Crystal & Symmetry & System & Theory & Remark & Result \\
\hline
LaGdCuO$_4$ & I4mm, No. 107 & (001) in-plane biaxial strain of +0.75% & PBE & doubtful & density of states within about 0.2 eV of the Fermi energy 0.126 states/eV per atom; degree of spin polarisation around E$_F$ 12.82 % \\
Nb$_2$AlC MAX phase & - & - & PBE & - & density of states within about 0.2 eV of the Fermi energy 0.404 states/eV per atom \\
Ge$_7$C & P3m1, No. 156 & (0001) in-plane biaxial strain of -0.8% & r2SCAN & doubtful: the k-mesh, or the interpolation on it, may be too coarse & density of states within about 0.2 eV of the Fermi energy 0.064 states/eV per atom \\
GeSiCSn & Pmm2, No. 25 & - & r2SCAN & - & density of states within about 0.2 eV of the Fermi energy 0.241 states/eV per atom; ⟨v$_F$⟩ 8.861 10⁵ m/s \\
AuAlO$_2$ & P4/mmm, No. 123 & - & r2SCAN+D4 & doubtful & density of states within about 0.2 eV of the Fermi energy 0.237 states/eV per atom \\
Au$_4$PdIn$_2$Sn & Pmm2, No. 25 & - & PBEsol & doubtful: the k-mesh, or the interpolation on it, may be too coarse & density of states within about 0.2 eV of the Fermi energy 0.319 states/eV per atom \\
Si$_2$CGe & R3m, No. 160 & (0001) in-plane biaxial strain of +4.5% & GFN1-xTB (tight binding) & - & density of states within about 0.2 eV of the Fermi energy 0.119 states/eV per atom; elastic strain energy 37.05 meV per atom; average in-plane stress (tensile positive) 7.101 GPa \\
RuCo2Si6 & P-3m1 & +2% biaxial strain in the (11-20) plane & LDA & - & density of states within about 0.2 eV of the Fermi energy 0.373 states/eV per atom; average in-plane stress (tensile positive) 5.087 GPa \\
Ir$_2$NiSi$_6$ & Immm, No. 71 & - & RPBE & - & density of states within about 0.2 eV of the Fermi energy 0.249 states/eV per atom \\
Hf$_2$ZrAl & Pmm2, No. 25 & (010) biaxial strain, ε$_∥$ = +1.6%, ε$_⊥$ = 0 & PBEsol & - & density of states within about 0.2 eV of the Fermi energy 0.898 states/eV per atom; ⟨v$_F$⟩ 2.640 10⁵ m/s; elastic strain energy 6.987 meV per atom; average in-plane stress (tensile positive) 3.611 GPa \\
Hf$_2$V$_2$Si$_3$Ge & Pm, No. 6 & (001) biaxial strain, ε$_∥$ = +2.4%, ε$_⊥$ = 0 & SCAN & - & density of states within about 0.2 eV of the Fermi energy 0.546 states/eV per atom \\
TaCu & R$\bar{3}$m, No. 166 & - & r2SCAN & - & density of states within about 0.2 eV of the Fermi energy 0.715 states/eV per atom \\